DFT results

Within HSE06@PBE, ordered Mo0.5W0.5O3 in Amm2, #38 is found to have a theoretical band gap Eg of 2.99 eV.

Au7Cu3 in C2, #5 (-3% biaxial strain in the (100) plane) was studied in PBE+D3(BJ), where its theoretical band gap Eg equals 0.00 eV.

W2MoO9 in Cmmm, #65 (+3.38% shear strain between [010] and [100]) was studied in PBE0@PBE, where its theoretical band gap Eg equals 2.44 eV.

YScAuGa in P-43m, #215 was studied in B3LYP, where its theoretical band gap Eg equals 0.00 eV.

ordered Sc0.5In0.5N in R-3m, #166 was studied in PW91, where its theoretical band gap Eg equals 1.90 eV.

Within HSE06@PBE, Al3BN4 in Pm, #6 (at 8 GPa) is found to have a theoretical band gap Eg of 5.76 eV.

Within vdW-DF-cx, AuBiCl4 in Cmmm, #65 is found to have a theoretical band gap Eg of 0.85 eV.

Within LDA, ScZn4 in I4/mmm, #139 is found to have a theoretical band gap Eg of 0.00 eV.

Within GW (G₀W₀@LDA), rock-salt AgCl in Fm-3m (+2% biaxial strain in the (001) plane, other dimensions held) is found to have a theoretical band gap Eg of 2.35 eV. As measured, unstrained AgCl (Fm-3m) has a band gap of 3.2 eV (298 K).

matlockite-type SrFBr in P4/nmm, #129 was studied in HSE06@PBE, where its theoretical band gap Eg equals 6.40 eV.

Within PBE+D3(BJ), ordered CdS0.5Se0.5 in R3m, #160 is found to have a theoretical band gap Eg of 0.69 eV.

Within revPBE, Mn6PbGe in P4/mmm, #123 (remark: not the ground state) is found to have a theoretical band gap Eg of 0.00 eV.

GeSi2 in Imma, #74 (at 4.5 GPa) was studied in PBE0@PBE, where its theoretical band gap Eg equals 1.56 eV.

PbZnNCl in P3m1, #156 (+3% biaxial strain in the (0001) plane, other dimensions held) was studied in HSE06@PBE, where its theoretical band gap Eg equals 1.98 eV.

Within r²SCAN, EuSrO2 in Pm is found to have a theoretical band gap Eg of 0.00 eV.

Within GGA-PBE, In3Al3N4P2 in P3m1, #156 (at 3 GPa) is found to have a theoretical band gap Eg of 0.00 eV.